Calculated properties

Formula	Case	Functional	Remark	H − H(AbA BcB) [meV per unit cell]	Interlayer gap Δz between the interfacial atomic planes [Å]
WSSe bilayer at 50% of the way from AbA BcB to AbA CaC stacking, upper layer Se-W-S and lower layer S-W-Se (bottom to top)	under 1 GPa of vertical compressive stress, atomic planes lettered upward, capitals mark anions	rev-vdW-DF2	not checked against measurements; sensitive to the choice of valence shells	20.45	3.220